Simulation summary

r2SCAN meta-GGA gives rhombohedral MgZn2O3 (space group R3m) (gap: name the optimally tuned hybrid with spin–orbit coupling gap 4.298 direct_gap 4.298, wavelength: 222) an absorption coefficient at 222 nm of 16.87 per μm and a theoretical Kane energy of the transition across the least direct gap of 3.09 eV.